Simulation summary

crystal & case & method & remark & result \\
\hline
freestanding (011)-oriented HfO2 thin film 4 cation layers thick, cut from the ferroelectric orthorhombic Pca2_1 phase & polar axis ∥ c, 1×2 cell (74 Å²), 1 O²⁻ per cell adsorbed on the (+) face and as many removed from the (−) face, signs from as-cut P & r²SCAN+rVV10 & not checked against measurements; the film left that phase as it relaxed, and what it became depends on the search & cation Bader charge averaged over cation layer 1 (layer 1 at the positive polar face) 2.59 e; cation Bader charge averaged over cation layer 2 (layer 1 at the positive polar face) 2.61 e; cation Bader charge averaged over cation layer 3 (layer 1 at the positive polar face) 2.63 e; cation Bader charge averaged over cation layer 4 (layer 1 at the positive polar face) 2.58 e \\
m-Hf0.5Zr0.5O2 (-101) slab in vacuum (P21/c, 3 cation layers) & alternating Hf/Zr atomic layers, clean surfaces & r²SCAN+rVV10 & not checked against measurements; the film left that phase as it relaxed, and what it became depends on the search & mean cation q_Bader (cation layer 1 from the surface, two-face average) 2.60 e; mean cation q_Bader (cation layer 2 from the surface, two-face average) 2.64 e \\
freestanding (011)-oriented ZrO2 thin film 6 cation layers thick, cut from the ferroelectric orthorhombic Pca2_1 phase & c-axis polarization, per 38 Å² cell: 1 extra OH⁻ on the positive side, 1 extra H⁺ on the negative side & r²SCAN+rVV10 & not checked against measurements & cation Bader charge averaged over cation layer 1 (layer 1 at the positive polar face) 2.63 e; cation Bader charge averaged over cation layer 2 (layer 1 at the positive polar face) 2.66 e; cation Bader charge averaged over cation layer 3 (layer 1 at the positive polar face) 2.68 e; cation Bader charge averaged over cation layer 4 (layer 1 at the positive polar face) 2.67 e; cation Bader charge averaged over cation layer 5 (layer 1 at the positive polar face) 2.69 e; cation Bader charge averaged over cation layer 6 (layer 1 at the positive polar face) 2.62 e \\